DFT results

Task: estimate the SevenNet-0 (machine-learned potential) result for NbTiN2 [Pmc21].
Answer: lowest optical phonon at the zone centre (negative if imaginary) 124.4 cm⁻¹